At the MS-B86bl level, tetragonal intermetallic NbPt2Al (space group P4/mmm, No. 123) shows a density of states within about 0.2 eV of the Fermi level of 0.641 states/eV per atom and a mean Fermi velocity of 4.226 10⁵ m/s.
According to DFT (LDA), LaAu3Cu2 (space group P6/mmm) has a density of states within about 0.2 eV of the Fermi level of 0.684 states/eV per atom.